CePdCl6 in P-1
functional: r2SCAN+rVV10
number of electrons in occupied 5d states per Ce atom: 1.9
number of electrons in occupied 4f states per Ce atom: 1.0
Ce 4f-band center vs. VBM (occupied states): -1.41 eV
number of electrons in occupied 4d states per Pd atom: 8.7
Pd 4d-band center vs. VBM (occupied states): -1.92 eV
number of electrons in occupied 3p states per Cl atom: 5.3

K2NaInBr6 in P2_1/c
functional: r2SCAN+rVV10
effective mass of electrons along the crystallographic b axis: 0.62 m_e
effective mass of electrons at an angle of 15° to the normal of the ab plane: 0.65 m_e
electron effective mass along a direction 15° from [100]: 0.80 m_e

BaCuFeF7 in C2
functional: hybrid DFT (HSE06)
calculated E_g^dir: 4.25 eV

Nb3Te5 in P1
functional: r2SCAN+rVV10
average volume of niobium atoms by Bader partitioning: 16.2 Å^3
average volume of tellurium atoms by Bader partitioning: 31.1 Å^3

K2NaAlBi2 in Ibam
functional: r2SCAN+rVV10
heat of formation: -0.49 eV per atom

Cu2ZrF8 in I222
functional: DFT (r2SCAN)
effective mass of electrons along the crystallographic b axis: 25 m_e

Cs3PaPu3Se8 in R-3m
functional: r2SCAN+rVV10
conduction-band density-of-states effective mass: 16 m_e
electron effective density of states (Nc) at 300 K: 1.6e+21 cm⁻³
E(next same-spin CB) − E(lowest CB): 0.01 eV
energy separation to the opposite-spin conduction band minimum: 0.78 eV
hole density-of-states effective mass: 7.9 m_e
300 K effective density of valence-band states N_V: 5.5e+20 cm⁻³

Rb2PbZnCl6 in R-3
functional: r2SCAN+rVV10
energy spacing of the two uppermost valence bands: 0.88 eV